Calculated properties

Q: What does r2SCAN give for the F-43m InSb host with tellurium incorporated at 1.56% of the antimony lattice positions (2.3×10²⁰ cm⁻³) (periodic array of neutral dopants, at the undoped r2SCAN+rVV10 lattice) (remark: not checked against measurements)?
A: The change from spin-orbit coupling in the Fermi level's depth in the band (undoped host with as many electrons in rigid bands) is -0.123 eV.

Q: What does r2SCAN on r2SCAN+rVV10 geometries give for 2H-MoSe2 (P63/mmc) with Br on 1% of the Se sites (3.2×10²⁰ cm⁻³) (bulk layered crystal, periodic array of neutral dopants, at the undoped r2SCAN+rVV10 lattice) (remark: not checked against measurements)?
A: The change from spin-orbit coupling in the Fermi level's depth in the band (undoped host with as many electrons in rigid bands) is 0.000 eV.

Q: What does r2SCAN give for InAlP2 (P-4m2) with S on 1.56% of the P sites (3.4×10²⁰ cm⁻³) (ordered alloy, periodic array of neutral dopants, at the undoped r2SCAN lattice) (remark: not checked against measurements)?
A: The change from spin-orbit coupling in the Fermi level's depth in the band (undoped host with as many electrons in rigid bands) is 0.023 eV.

Q: What does r2SCAN give for the F-43m GaSb host with cadmium incorporated at 3.12% of the gallium lattice positions (5.5×10²⁰ cm⁻³) (periodic array of neutral dopants, at the undoped r2SCAN+rVV10 lattice) (remark: not checked against measurements)?
A: The change from spin-orbit coupling in the Fermi level's depth in the band (undoped host with as many holes in rigid bands) is 0.173 eV.

Task: estimate the r2SCAN result for ZnTe (F-43m) with P on 6.25% of the Te sites (1.1×10²¹ cm⁻³) (periodic array of neutral dopants, at the undoped r2SCAN+rVV10 lattice) (remark: not checked against measurements).
Answer: change from spin-orbit coupling in the Fermi level's depth in the band (undoped host with as many holes in rigid bands) 0.173 eV

Task: estimate the r2SCAN result for Si₃Ge (P-4m2) doped with antimony to 1.9×10²⁰ cm⁻³ (1.56% of the germanium sites) (ordered alloy, periodic array of neutral dopants, at the undoped r2SCAN lattice) (remark: not checked against measurements).
Answer: change from spin-orbit coupling in the Fermi level's depth in the band (undoped host with as many electrons in rigid bands) 0.000 eV

Q: What does r2SCAN give for the F-43m InP host with mercury incorporated at 1.56% of the indium lattice positions (3.1×10²⁰ cm⁻³) (periodic array of neutral dopants, at the undoped r2SCAN+rVV10 lattice) (remark: not checked against measurements)?
A: The change from spin-orbit coupling in the Fermi level's depth in the band (undoped host with as many holes in rigid bands) is 0.025 eV.